| formula | space group | theory | mean Bader basin volume (Li) [Å³] | mean Bader basin volume (Ir) [Å³] | mean Bader basin volume (F) [Å³] |
|---|---|---|---|---|---|
| IrLi2F6 | No. 136 | r2SCAN | 2.9 | 12.1 | 13.3 |